Simulation summary

Y4SiPTeSe [Imma, orthorhombic], ordered, space group C2/m, 50% unlike pairs
functional: SevenNet-0 (machine-learned potential)
cell volume per atom: 25.7 Å³/atom

W3Ru2 [R-3m, rhombohedral]
functional: MS-B86bl
density of states N(E) averaged over approximately E_F ± 0.2 eV: 0.694 states/eV per atom

Cu2SnSb [Amm2]
functional: DFT-PBEsol
cell volume per atom: 18.1 Å³/atom

tetragonal YNbO4 [I41/a]
functional: DFT-HSE06
strong optical absorption onset E_onset at 10 μm⁻¹: 5.841 eV
power reflection coefficient at 589 nm: 12.71 %
index of refraction at 589 nm: 2.108
k at 589 nm: 0.000
index of refraction at 193 nm: 2.961
k at 193 nm: 0.823

C12F8N4S2 [C2/m]
functional: TASK
calculated bandgap energy: 0.68 eV

Sr2PbO4 (strontium orthoplumbate) [Cmce, orthorhombic]
functional: DFT-PBEsol
ω_max(Γ) of the simulation cell: 620.3 cm^-1

Ba2SbTaO6 [R-3, rhombohedral], 6 GPa
functional: rev-vdW-DF2
min. optical phonon freq. at Γ (imag. as negative): 77.02 cm^-1

Ni6Cu5Al [Immm, orthorhombic], under uniaxial strain of -2% in the [010] direction
functional: EAM (force field)
strain energy per atom: 1.390 meV per atom
uniaxial stress σ (positive in tension): -1.915 GPa